First-principles data

| compound | space group | method | result |
|---|---|---|---|
| Cu2Hg2SnO5 | P1 | r2SCAN+rVV10 | volume per atom 13 A^3/atom |
| AuCaGaO4 | R3m, no. 160 | r2SCAN meta-GGA | heat of formation -1.5 eV per atom |